| crystal | symmetry | case | theory | remark | result |
|---|---|---|---|---|---|
| rutile TiO2 | P42/mnm | Pd on Ti's site, net spin 2 μB at charge +2 and 1 μB at charge +1 | HSE06 | the same atoms are lower as another defect; depends on the cell's size; the host also self-traps holes; such energies were too low in their lab check | vertical excitation energy from the VBM to the defect level, initial charge state +2 1.38 eV |
| HfZrO4 | Pc | interstitial O, net spin 1 μB at charge +1 and 0 μB at charge 0 | HISS | one charge is never the lowest (negative U); the host also self-traps holes; such values missed their lab check | vertical excitation energy from the VBM to the defect level, initial charge state +1 2.74 eV |
| sapphire (Al₂O₃) | - | rhenium substituting for aluminum, net magnetization 1 μB (q = -3), 0 μB (q = -4) | r2SCAN | one charge is never the lowest (negative U); an unsure charge correction; such energies were too low in their lab check | vertical photoionisation energy for electron release from charge state -4 2.35 eV; vertical PL energy, valence band hole captured by the defect at q = -4 4.80 eV |
| wurtzite GaN | P6₃mc | sulfur substituting for nitrogen complexed with tin substituting for gallium, spin magnetic moments of 0 and 1 μB in charge states +2 and +1, respectively, metastable in charge state +2 | HISS | the pair isn't bound at some charges; such values missed their lab check | vertical photoionisation energy for electron release from charge state +1 1.58 eV; vertical PL energy, valence band hole captured by the defect at q = +1 2.48 eV |
| monoclinic Ga₂O₃ | - | nitrogen substituting for oxygen complexed with a vacancy on the gallium sublattice, CN(Ga site) = 4 O at 1.84 Å on average, CN(O site) = 3 Ga at 1.87 Å on average, total moment 1 μ_B in the +1 charge state and 2 μ_B in the 0 charge state, using the metastable structure of the +1 charge state | HISS | it has rearranged away from the named sites; the same atoms are lower as another defect; one charge is never the lowest (negative U); such values missed their lab check | vertical photoionisation energy for electron release from charge state 0 4.62 eV |
| orthorhombic Si₂N₂O | Cmc2₁ | phosphorus substituting for silicon, spin magnetic moments of 1 and 0 μB in charge states -2 and -3, respectively, metastable in charge state -2 | r2SCAN | it has rearranged away from the named sites; one charge is never the lowest (negative U); such energies were too low in their lab check | vertical photoionisation energy for electron release from charge state -3 1.78 eV; vertical PL energy, valence band hole captured by the defect at q = -3 3.85 eV |
| monoclinic ZrO₂ | - | nickel substituting for zirconium, net magnetization 2 μB (q = 0), 1 μB (q = -1) | r2SCAN | the same atoms are lower as another defect; the spin is unsure; the host also self-traps holes; such energies were too low in their lab check | vertical excitation energy from the VBM to the defect level, initial charge state 0 1.45 eV |
| bixbyite In₂O₃ | - | mercury substituting for indium, In site, CN = 6 (O), d_avg = 2.19 Å, M = 1 μB (q = 0), 0 μB (q = -1) | r2SCAN | such energies were too low in their lab check | vertical photoionisation energy for electron release from charge state -1 1.21 eV |
| tetragonal HfSiO₄ | I4₁/amd | antimony substituting for hafnium, net magnetization 0 μB (q = -3), 1 μB (q = -4) | DD-r²SCAN | one charge is never the lowest (negative U); such values missed their lab check | vertical photoionisation energy for electron release from charge state -4 2.75 eV; vertical PL energy, valence band hole captured by the defect at q = -4 5.83 eV |
| β-Si₃N₄ | - | oxygen substituting for nitrogen complexed with hydrogen at an interstitial site, at the N site with 3 Si neighbors (average distance 1.74 Å), spin moment 0 μB in the -2 charge state and 1 μB in the -3 charge state, with the -2 charge state in a metastable structure | DD-r²SCAN | it has rearranged away from the named sites; one charge is never the lowest (negative U); the pair isn't bound at some charges; such values missed their lab check | vertical photoionisation energy for electron release from charge state -3 2.18 eV; vertical PL energy, valence band hole captured by the defect at q = -3 4.77 eV |
| baddeleyite-type HfO₂ | - | nitrogen substituting for oxygen complexed with nitrogen substituting for oxygen, 3-fold Hf-coordinated O site (mean distance 2.08 Å) and 3-fold Hf-coordinated O site (mean distance 2.08 Å), total magnetic moment 1 μB for q = +3 and 2 μB for q = +2, metastable configuration for q = +3 | r2SCAN | it has rearranged away from the named sites; the spin is unsure; the host also self-traps holes; such energies were too low in their lab check | vertical excitation energy from the VBM to the defect level, initial charge state +3 2.42 eV |
| monoclinic ZnGaInO₄ | P2/m | native oxygen interstitial complexed with a native oxygen interstitial, cation-ordered cell, M = 1 μB at charge -1, M = 0 μB at charge -2 | r2SCAN | one charge is never the lowest (negative U); the pair isn't bound at some charges; such energies were too low in their lab check | vertical photoionisation energy for electron release from charge state -2 1.30 eV; vertical PL energy, valence band hole captured by the defect at q = -2 0.49 eV |
| zinc-blende GaAs | F-43m | O on As's site next to a vacancy of As, net spin 0 μB at charge 0 and 1 μB at charge -1 | r2SCAN | one charge is never the lowest (negative U); the same atoms are lower as another defect; such energies were too low in their lab check | vertical photoionisation energy for electron release from charge state -1 0.36 eV; vertical PL energy, valence band hole captured by the defect at q = -1 0.60 eV |
| MgO | Fm-3m | interstitial H, net spin 0 μB at charge +1 and 1 μB at charge 0 | HISS | one charge is never the lowest (negative U); such values missed their lab check | vertical photoionisation energy for electron release from charge state 0 5.93 eV; vertical PL energy, valence band hole captured by the defect at q = 0 1.88 eV |
| zinc-blende GaP | F-43m | Ta on Ga's site, net spin 2 μB at charge 0 and 1 μB at charge -1 | HSE06 | the spin is unsure; such energies were too low in their lab check | vertical photoionisation energy for electron release from charge state -1 0.15 eV; vertical PL energy, valence band hole captured by the defect at q = -1 2.11 eV |
| B4 ZnO | - | copper substituting for zinc complexed with a vacancy on the oxygen sublattice, net magnetization 1 μB (q = 0), 0 μB (q = -1) | HSE06 | one charge is never the lowest (negative U); such energies were too low in their lab check | vertical photoionisation energy for electron release from charge state -1 1.63 eV; vertical PL energy, valence band hole captured by the defect at q = -1 0.91 eV |